Simulation summary

formula & symmetry & case & method & remark & q_min (lowest stable charge state) [e] \\
\hline
cubic Al4 As1 Sb3 & P-43m & O_i, alloy with ordered site occupancies & HSE06 hybrid DFT & a lower state may be missing; a further charge may be stable; this method missed its lab check & -2 \\
zinc(II) selenide & - & Nb_Zn & r2SCAN with HSE06 band edges & a further charge may be stable & 0.00 \\
GaAlSb2 & P-4m2 & Ni on Al's site, an ordered alloy & r2SCAN+rVV10 with HSE06 band edges & a charge may not be stable; this method missed its lab check & -2 \\
GaAl7N8 & Cm & Ce on Al's site, an ordered alloy, on the 4b site with 4 N neighbours at a mean 1.89 Å & r2SCAN with HSE06 band edges & a charge may not be stable; not checked against measurements & -1 \\
magnesium aluminum oxide spinel & - & Mn_i & DD-RSH-CAM & a lower state may be missing; a charge may not be stable; a further charge may be stable; this method missed its lab check & -3 \\
monoclinic Bi1 Sb1 Te3 & P2/m & Cr_i, alloy with ordered site occupancies & HSE06 hybrid DFT & a lower state may be missing; a further charge may be stable; this method missed its lab check & 0.00 \\
3R-molybdenum(IV) sulfide & R3m & Er_Mo & DD-RSH-CAM & a charge may not be stable; this method missed its lab check & -3 \\
orthorhombic lead zirconium oxide & - & Ge_Pb, 4g Wyckoff position, first coordination shell of 4 oxygen atoms at an average distance of 2.50 Å & HSE06 hybrid DFT & a charge may not be stable & -2 \\
Al7BN8 & Cm & Ce on Al's site, an ordered alloy, on the 4b site with 4 N neighbours at a mean 1.90 Å & DD-RSH-CAM & the carriers may be the host's own; a charge may not be stable; not checked against measurements & -2 \\
1T-HfS2 & P-3m1 & interstitial Pt & r2SCAN+rVV10 with HSE06 band edges & a lower state may be missing; a further charge may be stable & 0.00 \\
cubic calcium fluoride & - & Ga_Ca & HSE06 hybrid DFT & a charge may not be stable; this method missed its lab check & -4 \\
cubic Al1 Ga3 P4 & P-43m & Au_Ga, alloy with ordered site occupancies & HSE06 hybrid DFT & - & -2 \\
cubic Mg1 Se4 Zn3 & P-43m & Si_i, alloy with ordered site occupancies & DD-RSH-CAM & a lower state may be missing; a charge may not be stable; this method missed its lab check & -2 \\
orthorhombic tantalum(V) nitride & Cmcm & Mn_Ta, site 8f (6 × N, mean bond length 2.09 Å) & r2SCAN with HSE06 band edges & a lower state may be missing; a further charge may be stable; this method missed its lab check & -2 \\
tetragonal Al1 In1 P2 & P-4m2 & Pt_In & r2SCAN with HSE06 band edges & - & -2 \\
cadmium telluride & - & C_Cd & r2SCAN+rVV10 with HSE06 band edges & - & 0.00 \\
monoclinic arsenic(III) selenide & P2_1/c & Ca_As, 4e Wyckoff site, 3 Se neighbours, mean distance 2.42 Å & r2SCAN+rVV10 with HSE06 band edges & a further charge may be stable; this method missed its lab check & -1 \\
rutile germanium oxide & P4_2/mnm & H_O & DD-RSH-CAM & a further charge may be stable; this method missed its lab check & 0.00 \\
B-niobia & C2/c & vanadium at the Nb position & r2SCAN with HSE06 band edges & a charge may not be stable; a further charge may be stable; this method missed its lab check & -3 \\
orthorhombic As1 Ge1 Se1 & Pnna & Si_i & DD-RSH-CAM & a lower state may be missing; a further charge may be stable; this method missed its lab check & -2 \\
orthorhombic antimony(III) selenide & Pnma & Ar_i & r2SCAN+rVV10 with HSE06 band edges & the carriers may be the host's own; a lower state may be missing; a further charge may be stable & 0.00 \\
HfZrO4 & P21 & Pt on Hf's site, an ordered alloy & DD-RSH-CAM & - & -4 \\
monoclinic Al7 N8 Sc1 & Cm & Si_i, alloy with ordered site occupancies & HSE06 hybrid DFT & a lower state may be missing; this method missed its lab check & -2 \\
triclinic Ge4 S3 Se1 & P-1 & Si_i, alloy with ordered site occupancies & r2SCAN+rVV10 with HSE06 band edges & a lower state may be missing; a further charge may be stable & -2 \\
YAl3N4 & Cm & Pt on Y's site, an ordered alloy & HSE06 hybrid DFT & a charge may not be stable & -3 \\
orthorhombic silicon carbodiimide nitride & Aea2 & Re_C & HSE06 hybrid DFT & the carriers may be the host's own; a charge may not be stable & -3 \\
cubic La2O3 & Ia-3 & interstitial Pd & r2SCAN with HSE06 band edges & a further charge may be stable; a lower state may be missing; a charge may not be stable & -3 \\
cubic Al3 Ga1 P4 & P-43m & W_Al, alloy with ordered site occupancies & DD-RSH-CAM & - & -1 \\
rhombohedral PZT 50/50 & R3m & Fe_Zr & HSE06 hybrid DFT & the carriers may be the host's own; a charge may not be stable; a further charge may be stable; this method missed its lab check & -4 \\
cubic Cd1 Mg3 Te4 & P-43m & As_Mg, alloy with ordered site occupancies & r2SCAN+rVV10 with HSE06 band edges & a charge may not be stable; a further charge may be stable & -2 \\
B1 lead sulphide & - & Ni_i & HSE06 hybrid DFT & a lower state may be missing; a further charge may be stable; this method missed its lab check & 0.00 \\
C-type dysprosium(III) oxide & - & Au_i & r2SCAN with HSE06 band edges & a lower state may be missing; the carriers may be the host's own; a further charge may be stable & -1 \\